Crystal & System & Functional & Remark & log10(k/s⁻¹) from the adsorbed state at 250 °C \\
\hline
amorphous HfO$_{2}$ film surface with an areal OH density of 6.7/nm² & reaction [C6H6N]* + HfCp(OMe)3 → OMe* + [C6H6N]Hf(C5H5)(OMe)2 (HfCp(OMe)3 = (cyclopentadienyl)trimethoxohafnium) at a full inhibitor layer of aniline (bound by aniline + OH* → C6H6N* + H2O; 4.2 per nm²), less one molecule per cell,, A = 1.19 nm², P = 10 Pa & transition-state theory on HSE06-D3(BJ)//r2SCAN+rVV10 & not checked against measurements; from a constrained structure, not a true saddle; one patch of a glass that a learned potential made; the products lie above the transition state; with estimated vibrations & -6.4 \\